Compound; Symmetry; System; Functional; Remark; Result
MgCuAs; P63mc; (10-10) surface, 7.1 Å film; vdW-DF; -; EA 4.14 eV
BaSr3Pd; Pm-3m; Rb substituting for Ba, 1 in 8; HSE; -; electronic density of states near the Fermi level (within about 0.4 eV) 0.728 states/eV per atom
HfNiCuIn; P-3m1; substitutional Sc on the Hf site, site fraction 1/8; PET-MAD-S 1.6 (machine-learned potential); -; substitution energy E_sub -0.26 eV
Rb4SiO4; P-1; -; MACE-MPA-0 (machine-learned potential); -; formation enthalpy -2.06 eV atom⁻¹
La8Al2Ge; C2/m; (001) surface, 13.4 Å film; MACE-MPA-0 (machine-learned potential); -; surface energy 0.81 J/m2
Zr2Sc4CoBi2; Amm2; -; r2SCAN+rVV10; -; electronic density of states near the Fermi level (within about 0.4 eV) 0.885 states/eV per atom
MgPbBr4; P2/m; isolated sheet, 2L; HSE06+D3; -; calculated bandgap 3.85 eV
MnFe7(100) surface; Cmmm; 6.9 Å slab; GGA-PBEsol; doubtful; surface energy 3.02 J/m2
InBi; -; (010) film, about 8 Å thick (on the ordered crystal's own axes); GGA-PBEsol; doubtful; electronic density of states near the Fermi level (within about 0.2 eV) 0.571 states/eV per atom
Sb4Se4TeS; C2/m; -; BEEF-vdW; -; "VRH shear modulus G 10.80 GPa; Young's modulus (Voigt–Reuss–Hill average) 26.34 GPa; frequency of the highest optical mode at Γ in the computed cell 195.5 cm⁻¹; polycrystalline Poisson's ratio ν (Hill average) 0.219"
HfNbSn2S8; Pm; sheet, 1 layer; MACE-MPA-0 (machine-learned potential); doubtful: it includes the strain energy of another functional's geometry; formation enthalpy -0.79 eV atom⁻¹
CdHg3Se3Te; R3m; substitutional Zn on the Hg site, site fraction 1/12; r2SCAN+D4; -; substitution energy E_sub -0.98 eV
dhcp Ag; -; substitutional Fe (site 1 of 2), site fraction 1/36; GGA-PBEsol; -; "⟨d⟩ from the doped site to its 12 NNs 2.826 Å; relative change in volume per atom -0.619 %"
MgZr2In; P4/mmm; -; r²SCAN; -; electronic density of states near the Fermi level (within about 0.4 eV) 0.779 states/eV per atom
Cs2InCl5; I4mm; -; TPSS; -; calculated bandgap 3.86 eV
Sr2InRh3Sn4; P-4m2; neutral Sn vacancy (site 2 of 3), 30-atom supercell, elemental reference states; GGA-PBEsol; -; ΔEf 2.61 eV